compound & space group & case & theory & remark & result \\
\hline
amorphous In-Ga-Zn oxide (In:Ga:Zn = 1:3:2) & - & O atom (bonded to 2 In and 1 Ga; 3.79 Å from the defect) at interstitial H (charge -1; as a hydroxyl; nearest metals Ga at 2.4 Å, Ga at 2.4 Å, In at 2.6 Å, In at 2.6 Å and Ga at 3.0 Å) & HSE06 on r²SCAN geometries & such values missed their lab check; a learned potential made the glass; it may ionize in a larger cell; metals trap two of the electrons, and in HSE06 such forms are almost never as stable as charge +1 & quadrupole coupling C_Q of ¹⁷O 4.57 MHz \\
electron-impact fragmentation of FeI2(CO) gas into the cation FeI(CO)⁺ and the atomic anion I⁻ & - & - & PBE0-D3(BJ)//ωB97X-D3(BJ) & not checked against measurements & thermochemical threshold energy at 0 K 7.40 eV \\
a-InGaZnO4 obtained at a quenching rate of 270 K ps⁻¹ & - & O atom (of a hydroxyl; neighbours In at 2.12 Å (which has 6 O), In at 2.30 Å (6 O), In at 2.41 Å (4 O); H at 1.022 Å; 1.02 Å from the defect) at interstitial H (charge -1; as a hydroxyl; nearest metals Zn at 2.6 Å, In at 2.7 Å, In at 2.7 Å, In at 2.7 Å and In at 2.9 Å) & HSE06 ΔSCF on r²SCAN geometries & a learned potential made the glass; it may ionize in a larger cell; metals trap two of the electrons, and in HSE06 such forms are almost never as stable as charge +1; without the cell's charged background, about 0.2 eV higher per unit of positive charge & core-level O 1s binding-energy shift (relative to its element's mean in the defect-free film) 0.41 eV \\
NH3 adsorbed on Ru(0001) precovered with 1.3 PhEt per nm² & - & 1.59 nm² cell, PhEt: ethylbenzene & r²SCAN+rVV10//rev-vdW-DF2 & the same calculation in rev-vdW-DF2 missed its lab check on clean surfaces; the clean surface's cell may differ in width & change in adsorption energy from the clean surface (positive if weaker) 0.20 eV \\
bare CoSi2(111), ending in a Si-Co-Si trilayer & - & Hf atom (bonded to 4 Cl, and to Co and 2 Si of the surface) of intact adsorbed HfCl4, coverage 0.91 per nm² & r²SCAN on r²SCAN+rVV10 geometries & at best metastable, as a reacted form is lower & Bader charge of Hf (ground state) 2.15 e; Bader charge of Hf (with the core hole, counting its charge) 1.86 e; adsorbate's gain of Bader electrons with the core hole (which overstates the charge transfer) 1.05 \\
Sn2Al2Ba3 & Immm & r2SCAN-optimized geometry with lattice parameters a < b < c & HSE06 & - & product ρλ of resistivity and mean free path (constant mean free path, along a) 32.1 ×10⁻¹⁶ Ω m²; product ρλ of resistivity and mean free path (constant mean free path, along b) 44.9 ×10⁻¹⁶ Ω m²; product ρλ of resistivity and mean free path (constant mean free path, along c) 405 ×10⁻¹⁶ Ω m²; product ρλ of resistivity and mean free path (constant mean free path, from the conductivity's mean over directions) 53.6 ×10⁻¹⁶ Ω m² \\
the reaction AlH(CH3)2Br* + TaBr4* → Ta(CH3)Br4* + AlH(CH3)Br* on Al-terminated Al3Ta(110) & - & - & RPBE//rev-vdW-DF2 & a lower path, on which other bonds change too, may exist; only an estimate, as no saddle converged & activation barrier from the separately adsorbed reactants 2.71 eV \\
amorphous SiO2 with 4.1×10¹⁴ F atoms/cm² & - & ligand transfer F* + SiCl4 → Cl* + SiFCl3, which hands Cl to a top Si atom (originally bonded to 3 O and 1 F), 1.45 nm² surface cell & r²SCAN+rVV10 & one patch of a glass that a learned potential made & length of the new Cl-Si bond in the product 2.01 Å \\
the reaction CH3N(CH3)CH2CHN(CH3)CH3* → CH3N(CH3)CH2CHN(CH2)CH3* + H* on Al/Co-terminated CoAl(110) & - & - & harmonic transition-state theory on RPBE//rev-vdW-DF2 & - & log10 of the forward rate constant in s⁻¹ (200 °C) 8.5; log10 of the forward rate constant in s⁻¹ (300 °C) 9.3; log10 of the forward rate constant in s⁻¹ (400 °C) 9.9; log10 of the backward rate constant in s⁻¹ (300 °C, per site at unit coverages) 4.7 \\
gas-phase dissociative ionization e⁻ + Si(iPr)F2 → SiF2 + iPr⁺ + 2 e⁻ & - & - & ωB97M-V//ωB97X-D3(BJ) & not checked against measurements & thermochemical threshold energy at 0 K 8.55 eV \\
reaction Ni(EtCp)2* → Ni(cyclo[C(CHCH3)CHCHCHCH])(EtCp)* + H* on Al/Ni-terminated NiAl(110) precovered with 12.2 Al per nm² & - & surface cell area 1.64 nm² & rev-vdW-DF2 & - & C-H distance in the transition state (breaking bond) 1.79 Å; magnitude of the transition state's imaginary frequency (rigid slab) 419 cm-1; net Bader charge on the adsorbate in the transition state -1.43 e; zero-point correction to the forward barrier -0.15 eV \\
polar orthorhombic (Pca21) ZrO2 with Ga on 3.12% of the cation sites and F on 1.56% of the anion sites & - & stress-free, one quasi-random Zr31GaO63F cell & r²SCAN+rVV10 & - & effective coordination number of F 2.7; mean bond length of F 2.181 Å \\
α-AlF3 & R-3c & point defect B_Al & DD-RSH-CAM & - & highest stable charge 2 e; lowest stable charge -2 e \\
Ta(NtBu)(NEt2)3 adsorbed on bare monoclinic ZrO2(-111) & - & coverage 0.56 per nm², reacted: split into TaC12H29N3 (on O and Zr) and C4H10N (on Zr), 1 Ta-N bond opened & ωB97M-V//r²SCAN+rVV10 & not checked against measurements; other products may be lower & reactive adsorption energy from the gas (negative if exothermic) -3.19 eV \\
anatase TiO2 & I41/amd & Y on Ti's site, charge +1, spin 1, about D2d symmetry, nucleus: O with 2 Ti at 2.13 to 2.14 Å and 1 Y at 2.33 Å, with the most spin, mean of 2 alike & DD-PBE0 on HSE06 geometries & a lower, rearranged state exists & isotropic ¹⁷O hyperfine coupling a -20.6 MHz; axial ¹⁷O hyperfine coupling b (A∥ = a + 2b) -63.2 MHz; quadrupole coupling eQVzz/h of ¹⁷O -14.1 MHz; net spin on the atom (in its Voronoi cell) 0.863 electrons \\
extra ruthenium atom in amorphous SiO2 with an OH content of one group per six Si atoms & - & defect charge +3, E_F at mid-gap, mean over cells (lowest-energy site in each) & r2SCAN & not checked against measurements; the glass is a bond-switching model & solution energy (against bulk Ru) 9.24 eV; solution energy (against a free Ru atom) 2.97 eV \\